Simulation summary

hybrid DFT (HSE06) run on Al₃GaP₄ (P-43m), Pd substitutional on Ga, alloy with an ordered atomic arrangement finished: emission FWHM at room temperature for electron capture in charge state 0 = 0.26 eV